1. an O vacancy near the interface of amorphous Al2O3 on monolayer MoS2, 5.3 Å into the amorphous Al2O3 from interface 2, at a site bonded to 3 Al: HSE06+D3(BJ) (remark: one site in one model; a metastable level; this method missed its lab check) transition level above valence band of monolayer MoS2 (+1/0) 2.12 eV, transition level below conduction band of monolayer MoS2 (+1/0) 0.00 eV, transition level above valence band of amorphous Al2O3 (+1/0) 3.01 eV, transition level below conduction band of amorphous Al2O3 (+1/0) 2.43 eV
2. free-standing (001) slab of monoclinic (P21/c) Hf0.5Zr0.5O2 with 6 cation layers, Hf and Zr in alternate planes, 2×1 cell, bare, doped with 1 N for O and 1 F for O per 53 Å² cell, dopants in the middle layers: r²SCAN+rVV10 (remark: not checked against measurements) mean number of cations bound to F 3, mean bond length of F 2.230 Å, mean Bader charge of F -0.80 e, mean number of cations bound to N 4, mean bond length of N 2.140 Å, mean Bader charge of N -1.68 e
3. polar orthorhombic (Pca21) Hf0.5Zr0.5O2 with Lu on 6.25% of the cation sites and compensating vacancies on 1.56% of the O sites, (001) film, +2% biaxial strain, Hf15Zr15Lu2O63 SQS cell, homogeneous polarization switching via Pbcm with O crossing the cation planes: HSE06 on r²SCAN+rVV10 geometries theoretical band gap (at the transition state) 4.62 eV
4. bare (110)-oriented copper surface, ordered monolayer of the carboxylic acid C7H6O2 (R-COOH → RCOO* + ½ H2, R = phenyl), Γ = 3.72 molecules nm⁻², 1/cell: optB88-vdW on rev-vdW-DF2 geometries (remark: not checked against measurements; a thicker slab binds a little more weakly) reaction energy per molecule (from the uncoated surface and the gas, negative if favourable) -1.62 eV
5. hydroxylated anatase TiO2(001), with 4.7 terminal OH per nm², reaction O-H* + O-Ti(OMe)3* → (O)2Ti(OMe)2* + MeOH (later ligand exchange; following O-H* + Ti(OMe)4 → O-Ti(OMe)3* + MeOH; the grafted Ti is bonded to one O and one OH of the surface), 1.28 nm² cell: ωB97M-V//r²SCAN+rVV10 (remark: not checked against measurements; may be largely strain) reaction energy (to the adsorbed products, before desorption) 0.74 eV
6. CH3 on RuAl(100), Al-terminated, precovered with acac (2.5 nm⁻²), 1.61 nm² cell, acac: acetylacetonate: rev-vdW-DF2 (remark: this method missed its lab check on clean surfaces; the clean surface's cell may differ in width) change in adsorption energy from the clean surface (positive if weaker) 0.04 eV
7. amorphous In-Ga-Zn oxide (In:Ga:Zn = 10:1:1), Zn atom (bonded to 4 O at 1.92 to 2.02 Å), defect-free, quenched sample 6: r²SCAN with semicore states (remark: such values missed their lab check; a learned potential made the glass) quadrupole coupling C_Q of ⁶⁷Zn -18.4 MHz
8. C vacancy near the SiO2 interface on both polar faces of 4H-SiC (model 3), 4H-SiC(000-1) C face against SiO2, interface 2, 5.8 Å into the 4H-SiC, 4 Si nearest neighbours: HISS (remark: one site in one model; the same calculation in HSE06 missed its lab check) effective correlation energy U (charge +1) 0.12 eV, effective correlation energy U (charge 0) 1.34 eV, effective correlation energy U (charge -1) -0.08 eV
9. Y+Nb co-substituted HfO2 with the tetragonal P42/nmc structure (cation-site fractions: 6.25% Y, 6.25% Nb), in-plane lattice fixed to the polar phase's (001) plane at -2% biaxial strain, most stable orientation of this phase, one Hf28Y2Nb2O64 special quasirandom structure: r²SCAN+rVV10 (remark: the tetragonal cell is distorted, and is tetragonal only on average) mean bond length of Nb 1.911 Å
10. Ru (space group Fm-3m), under a constant hydrostatic pressure of 8 GPa, in shear on (111) along [11-2], other stresses relaxed, stress and strain counted from the hydrostatic state: r2SCAN (remark: past the first instability in r2SCAN) volume change (at 10.5% shear strain) 0.4 %, volume change (at 14% shear strain) 0.7 %, volume change (at 17.5% shear strain) 1.1 %, volume change (at 21% shear strain) 1.5 %, volume change (at 24.5% shear strain) 1.9 %
11. α-quartz SiO2 (space group P3221), pair made of carbon replacing oxygen and sulfur replacing oxygen (CO–SO), charge +1, spin 1/2, about C1 symmetry, nucleus: Si with 3 O at 1.61 Å and 1 C at 1.86 Å, 1.86 Å from the atom with the most spin: PBEsol on HSE06 geometries net spin on the atom (in its Voronoi cell) 0.008 electrons
12. amorphous oxide of In and Zn in the atomic ratio 1:5, In atom (bonded to 6 O at 2.11 to 2.44 Å), defect-free, melt-quenched sample 6: r²SCAN with semicore states (remark: such values missed their lab check, which had only other elements; a learned potential made the glass) quadrupole coupling C_Q of ¹¹⁵In 356 MHz
13. bixbyite Y2O3, manganese interstitial defect (Mn_i): r²SCAN with HSE06 band edges (remark: a lower state may be missing; an unsure finite-size correction) zero phonon line (electron capture at charge +3) 3.74 eV, relaxation energy (electron capture at charge +3) 1.82 eV, emission width at 300 K (electron capture at charge +3) 0.84 eV
14. CH3CH* → CH3C* + H* on Hf/N-terminated HfN(100): harmonic transition-state theory on rev-vdW-DF2 (remark: this method missed its lab check on barriers) log10 of the forward rate constant in s⁻¹ (200 °C) -0.3, log10 of the forward rate constant in s⁻¹ (300 °C) 2.0, log10 of the forward rate constant in s⁻¹ (400 °C) 3.5, log10 of the backward rate constant in s⁻¹ (300 °C, per site at unit coverages) 5.8
15. hexagonal La2O3, pair made of aluminum replacing lanthanum and a missing oxygen atom (AlLa–VO), charge +2, at a 6-fold site of O, 4-fold site of O and a 4-fold site of O, C1 symmetry, local vibrational mode: the 3rd highest of 4, mainly a stretch of O-Al: PBEsol at r²SCAN's lattice (remark: its lab check passed, but had no case like this) harmonic wavenumber 601 cm-1
16. amorphous In-Ga-Zn oxide (In:Ga:Zn = 1:2:1), Zn atom (bonded to 4 O; 3.73 Å from the defect) at an O vacancy (charge 0; the missing O was bonded to 1 In and 2 Ga; nearest metals Ga at 1.5 Å, Ga at 1.8 Å, In at 2.9 Å, In at 2.9 Å and Zn at 3.2 Å): HSE06 on r²SCAN geometries (remark: such values missed their lab check; a learned potential made the glass) quadrupole coupling C_Q of ⁶⁷Zn 25.7 MHz
17. amorphous oxide of Ga and Zn in the atomic ratio 2:1, Ga atom (bonded to 4 O; 3.93 Å from the defect) at an O vacancy holding two H (charge +2; as one H on metal and a hydroxyl; the missing O was bonded to 2 Ga and 2 Zn; nearest metals Ga at 1.9 Å, Zn at 1.9 Å, Ga at 2.4 Å, Zn at 2.5 Å and Zn at 3.3 Å): r2SCAN (remark: not checked against measurements; a learned potential made the glass; without the cell's charged background, about 0.2 eV higher per unit of positive charge; with the core hole its sign may differ) initial-state Ga 1s binding-energy shift (relative to its element's mean in the defect-free film) 0.44 eV, initial-state Ga 1s binding-energy shift (relative to the same atom without the defect) 0.16 eV
18. intact Si–Si bond near the interface between SiO2 and relaxed Si0.5Ge0.5(001), 0.7 Å into the Si0.5Ge0.5 from interface 2, total charge 0, reaction: Si-Si + H2 → Si-H + H-Si: r²SCAN + transition-state theory with a kT/h prefactor (remark: one path at one site in one model; not checked against measurements) log10 of the zero-point-corrected forward rate per second (at 125 °C) -12.1, log10 of the zero-point-corrected forward rate per second (at 400 °C) -1.6, log10 of the zero-point-corrected reverse rate per second (at 125 °C) 0.0, log10 of the zero-point-corrected reverse rate per second (at 400 °C) 5.5
19. amorphous In-Ga-Zn oxide (In:Ga:Zn = 5:1:6), In atom (bonded to 6 O; to 5 O without the defect; 2.97 Å from the defect) at an O vacancy (charge +2; the missing O was bonded to 3 In; nearest metals In at 2.1 Å, In at 2.3 Å, In at 2.4 Å, In at 3.0 Å and In at 3.2 Å): HSE06 on r²SCAN geometries (remark: such values missed their lab check, which had only other elements; a learned potential made the glass) quadrupole coupling C_Q of ¹¹⁵In -344 MHz
20. the reaction Mo(PhEt)* + O* → Mo(cyclo[C(CHCH3)CHCHCHCHCH])* + OH* on Mo(321), PhEt: ethylbenzene: harmonic transition-state theory on r²SCAN+rVV10//rev-vdW-DF2 (remark: the same calculation in rev-vdW-DF2 missed its lab check on barriers; an adsorbate's ring lies on the surface, and has nearly left its metal) log10 of the forward rate constant in s⁻¹ (200 °C, per site at unit coverages) -4.5, log10 of the forward rate constant in s⁻¹ (300 °C, per site at unit coverages) -1.4, log10 of the forward rate constant in s⁻¹ (400 °C, per site at unit coverages) 0.8
21. gas-phase ligand-exchange reaction TaH(CH3)3Cl + SiH4 → TaH2(CH3)3 + SiH3Cl: PW6B95-D3(BJ)//ωB97X-D3(BJ) (remark: not checked against measurements; the saddle lies below the separated products) activation enthalpy at 298 K (from separated reactants, singlet path) 76.7 kJ/mol
22. aqueous cleavage of the Si-O bond of Si(OH)3-OGe(OH)3 (a cluster model of SiGe's oxide) by OH⁻ with N(CH3)4⁺, associative reaction path, 1 M etchant as a preformed complex, 3 added explicit waters: ωB97M-V/SMD//B3LYP-D4 (remark: this method missed its lab check; the change with temperature is unreliable) Gibbs energy barrier at 80 °C (largest rise from the reactants or any minimum reached first) 44.3 kJ/mol, log10 of the Eyring rate per bond in s⁻¹ (80 °C, 1 mol/L of preassociated etchant) 6.3
23. SiCl3CH3* → CH3* + SiCl3* on the Ni/Si-terminated NiSi(010) surface (b < a < c): harmonic transition-state theory on r²SCAN+rVV10//rev-vdW-DF2 (remark: the same calculation in rev-vdW-DF2 missed its lab check on barriers; a lower path, on which other bonds change too, may exist; only an estimate, as no saddle converged) log10 of the forward rate constant in s⁻¹ (200 °C) -4.7, log10 of the forward rate constant in s⁻¹ (300 °C) -1.7, log10 of the forward rate constant in s⁻¹ (400 °C) 0.4, log10 of the backward rate constant in s⁻¹ (300 °C, per site at unit coverages) -11.0, log10 of the reaction probability per collision from the gas (300 °C) -13.8
24. rearranged form of bare β-Si3N4(0001), one impact of a neutral 50 eV Ar atom, incident along the normal, on a line that passes 0.67 Å from N 0.5 Å below the top and 1.64 Å from Si 0.9 Å below the top, slab at 0 K, depths below the host's highest atom, negative above it: r²SCAN molecular dynamics (remark: one trajectory, not a mean) depth of the projectile (at 31.3 fs) 0.92 Å, depth of the projectile (at 58.4 fs) 2.18 Å, depth of the projectile (at 127.4 fs) 0.75 Å, depth of the projectile (at 168.5 fs) -1.05 Å, depth of the projectile (at 207.4 fs) -3.02 Å